Formula & Space group & lab value & Functional & Result \\
\hline
Zr3Tc2In & P4/mmm & - & r2SCAN & calculated density 8.41 g/cm³; E_hull (compound itself excluded from the hull) -14 meV atom⁻¹; E_coh 5.79 eV per atom; N(EF) 0.56 per eV per atom \\
W3Al intermetallic & #223 & - & r2SCAN & calculated density 15.63 g/cm³; E_hull (compound itself excluded from the hull) -13 meV atom⁻¹; E_coh 6.96 eV per atom; N(EF) 0.39 per eV per atom \\
Li4Mg3Bi & Im-3m & - & r2SCAN+rVV10 & calculated density 3.20 g/cm³; E_hull (compound itself excluded from the hull) 125 meV atom⁻¹; E_coh 2.02 eV per atom; N(EF) 0.32 per eV per atom \\
tin telluride (Sn2Te5) & #166 & - & r2SCAN & calculated density 6.19 g/cm³; E_hull (compound itself excluded from the hull) 35 meV atom⁻¹; E_coh 2.67 eV per atom; N(EF) 0.13 per eV per atom \\
MnFeGa2 intermetallic & #123 & - & r2SCAN+rVV10 & calculated density 7.83 g/cm³; E_hull (compound itself excluded from the hull) -8 meV atom⁻¹; E_coh 3.82 eV per atom; N(EF) 0.43 per eV per atom \\
Tb6RhCd5 & Immm & - & r2SCAN & calculated density 9.00 g/cm³; E_hull (compound itself excluded from the hull) 7 meV atom⁻¹; N(EF) 0.65 per eV per atom \\
sodium zinc sulfide (Na2ZnS2) & #72 & - & r2SCAN & calculated density 2.80 g/cm³; E_hull (compound itself excluded from the hull) 10 meV atom⁻¹; E_coh 3.08 eV per atom \\
tantalum selenide (Ta3Se) & #129 & - & rev-vdW-DF2 & calculated density 13.80 g/cm³; E_hull (compound itself excluded from the hull) -6 meV atom⁻¹; N(EF) 0.68 per eV per atom \\
kesterite-type Cu2ZnGeTe4 & - & Cu2ZnGeTe4 (stannite, I-42m): density = 6.067 g/cm³ (300 K, X-ray) & r2SCAN+rVV10 & calculated density 6.02 g/cm³; E_hull (compound itself excluded from the hull) 11 meV atom⁻¹; E_coh 3.21 eV per atom; N(EF) 0.01 per eV per atom \\
NbSe4 & P-1 & - & r2SCAN+rVV10 & calculated density 5.48 g/cm³; E_hull (compound itself excluded from the hull) 33 meV atom⁻¹; E_coh 4.13 eV per atom \\
RuRh7 intermetallic & #225 & - & r2SCAN & calculated density 12.46 g/cm³; E_hull (compound itself excluded from the hull) 23 meV atom⁻¹; E_coh 5.53 eV per atom; N(EF) 1.26 per eV per atom \\
manganese palladium oxide (MnPdO4) & #43 & - & r2SCAN & calculated density 6.37 g/cm³; E_coh 4.32 eV per atom \\
SrPdTeO6 & #149 & - & r2SCAN & calculated density 5.47 g/cm³; E_hull (compound itself excluded from the hull) -65 meV atom⁻¹; E_coh 4.32 eV per atom \\
honeycomb layered Na3Co2SbO6 & - & - & r2SCAN+U & calculated density 5.05 g/cm³; E_hull (compound itself excluded from the hull) -50 meV atom⁻¹ \\
ZrFe6Ga6 intermetallic & #71 & - & r2SCAN & calculated density 7.75 g/cm³; E_hull (compound itself excluded from the hull) -27 meV atom⁻¹; E_coh 4.17 eV per atom; N(EF) 0.37 per eV per atom \\
monoclinic nitrogen tetroxide & - & N2O4 (solid, Im-3): density = 1.979 g/cm³ (78 K) & rev-vdW-DF2 & calculated density 1.91 g/cm³; E_hull (compound itself excluded from the hull) -92 meV atom⁻¹ \\
Fe3Ni4H & I4/mmm & - & r2SCAN & calculated density 8.42 g/cm³; E_hull (compound itself excluded from the hull) 46 meV atom⁻¹; E_coh 4.42 eV per atom; N(EF) 0.45 per eV per atom \\
YPdTl & P-62m & - & r2SCAN & calculated density 9.99 g/cm³; E_hull (compound itself excluded from the hull) -31 meV atom⁻¹; E_coh 4.16 eV per atom; N(EF) 0.75 per eV per atom \\
CaMg2Bi2 intermetallic & #164 & density = 5.8 g/cm³ (Al2CaSi2 type, direct density measurement) & r2SCAN+rVV10 & calculated density 5.68 g/cm³; E_hull (compound itself excluded from the hull) -94 meV atom⁻¹; E_coh 2.88 eV per atom \\
ZrW7 & P4/mmm & - & r2SCAN & calculated density 17.41 g/cm³; E_hull (compound itself excluded from the hull) 88 meV atom⁻¹; E_coh 7.65 eV per atom; N(EF) 0.40 per eV per atom \\
LiNbO3-type zinc metagermanate & - & - & r2SCAN+rVV10 & calculated density 6.57 g/cm³; E_hull (compound itself excluded from the hull) 72 meV atom⁻¹; E_coh 4.62 eV per atom \\
NaBi2FeO6 & R3 & - & r2SCAN+U & calculated density 7.60 g/cm³; E_hull (compound itself excluded from the hull) 46 meV atom⁻¹ \\
BaMgF4 (barium magnesium fluoride) & #36 & density = 4.5 g/cm³ & r2SCAN & calculated density 4.54 g/cm³; E_hull (compound itself excluded from the hull) 4 meV atom⁻¹; E_coh 5.23 eV per atom \\
orthorhombic CaVO3 & Pnma & density = 4.291 g/cm³ (perovskite type, X-ray cell volume) & r2SCAN & calculated density 4.33 g/cm³; E_hull (compound itself excluded from the hull) -14 meV atom⁻¹; E_coh 6.08 eV per atom; N(EF) 0.31 per eV per atom \\